Calculations on Zr3Rh2PdZn3 (P-62m) with r²SCAN yield an average Bader volume of Zr of 14.2 Å^3, an average Bader volume of Rh of 22.1 Å^3, an average Bader volume of Pd of 20.0 Å^3 and an average Bader volume of Zn of 15.2 Å^3.
With r²SCAN, we obtain for Hf4C2BiP (P-6m2) a density of electronic states at εF of 0.41 per eV per atom.